First-principles data

| formula | system | theory | remark | result |
|---|---|---|---|---|
| gaseous MgCl(OSiMe3)⁺ | doublet, cation of: chloro(trimethylsiloxo)magnesium | ωB97X-D3(BJ) | - | net atomic charge of magnesium in the Hirshfeld scheme 0.84 e; net atomic charge of chlorine in the Hirshfeld scheme -0.31 e; Hirshfeld charge on the trimethylsiloxo ligand 0.47 e; Mg Hirshfeld spin population 0.00; Cl Hirshfeld spin population 0.00; Hirshfeld spin population on the trimethylsiloxo ligand 1 |
| gaseous MgMe(NH2)⁻ | doublet, anion of: amido(methyl)magnesium | ωB97X-D3(BJ) | the ion is at best metastable | net atomic charge of magnesium in the Hirshfeld scheme -0.04 e; net Hirshfeld charge on the Me ligand -0.49 e; Hirshfeld partial charge on the amido ligand -0.47 e; Mg Hirshfeld spin population 0.82; CH3 spin population (Hirshfeld) 0.12; amido ligand spin population (Hirshfeld) 0.06 |